{"compound": "cuprite cuprous oxide (110) grown on cubic copper niobium sulfide (110)", "method": "r2SCAN+rVV10", "shortest nearest-neighbour distance across the interface [Å]": 1.88}